First-principles data

- LiCuF4 (space group P-3): DFT-r2SCAN calculated minimum direct band gap 1.38 eV
- cesium pentazolate (CsN5) (space group I4cm): the RPA on formation and cohesion (on r²SCAN's orbitals) compound formation energy from RPA total energies 0.12 eV/atom
- Sc3ZrP4 (space group C2/m): DFT-r2SCAN average volume per atom 19 Å3/atom
- Cs2CuRhI6 (space group Fm-3m): DFT-r2SCAN D_calc 5.56 g/cc, energy relative to competing phases 100 meV/atom, E_coh 2.64 eV/atom
- SrHgIn3 (space group I4mm): DFT-r2SCAN average volume per atom 28 Å3/atom
- Rb2WI2Br4 (space group I4/mmm): r²SCAN+U+rVV10 enthalpy of formation -1.1 eV/atom
- double perovskite Rb2NaInF6: DFT-r2SCAN average volume per atom 16 Å3/atom
- TaWS4 (space group Pm): r²SCAN+rVV10 magnetization M 0.0 μB/atom
- ε-Cu3Sn (space group Pmmn): DFT-r2SCAN enthalpy of formation 0.0 eV/atom [experiment: formation enthalpy -0.085 eV/atom (orthorhombic Cu3Ti type)]
- MnSeS (space group Pmn2_1): DFT-r2SCAN average volume per atom 21 Å3/atom
- Cs2TlBr3 (space group P-3m1): DFT-PBE magnetization M 0.0 μB/atom
- CoNi2ZnAl2 (space group P4/mmm): DFT-r2SCAN average volume per atom 12 Å3/atom